dimethylaluminum chloride on Ge(100)(2×1) with one Cl on every dimer atom, associative (non-dissociative) adsorption at 0.78 nm⁻² by RPBE-D3//r2SCAN+rVV10 (remark: not checked against measurements; counts from the monomer, though the vapour can be largely dimers; at best metastable, as a reacted form is lower in r2SCAN+rVV10) → binding energy to the surface (negative if bound) -0.24 eV